DFT results

ωB97M-V//ωB97X-D3(BJ) run on gaseous Cu(cyclo[CH2CH2CHCHCH2CHCHCH])(hfac), hfac: hexafluoroacetylacetonate finished: spin multiplicity of the ground state = 2
ωB97M-V//ωB97X-D3(BJ) run on gaseous Mo(vtms)(CO)4⁻, anion of: tetracarbonyl(vinyltrimethylsilane)molybdenum finished: ground-state spin multiplicity (2S + 1) = 2
ωB97M-V//ωB97X-D3(BJ) run on gaseous CrCpF⁻, anion of: (cyclopentadienyl)fluorochromium finished: ground-state spin multiplicity (2S + 1) = 6
ωB97M-V//ωB97X-D3(BJ) run on gaseous MnCp(CO)2(N2)⁻, in loosely held pieces, anion of: dicarbonyl(cyclopentadienyl)(dinitrogen)manganese finished: ground-state spin multiplicity (2S + 1) = 2
ωB97M-V//ωB97X-D3(BJ) run on gaseous Ru(NH2)2F3 finished: spin multiplicity of the ground state = 2
ωB97M-V//ωB97X-D3(BJ) run on gaseous Ir((CH3)3CNH)Cl2 finished: spin multiplicity of the ground state = 1
ωB97M-V//ωB97X-D3(BJ) run on gaseous PtO(CH3)2(CO) finished: spin multiplicity of the ground state = 1
ωB97M-V//ωB97X-D3(BJ) run on gaseous Co(CH3O)(EtCp) finished: spin multiplicity of the ground state = 4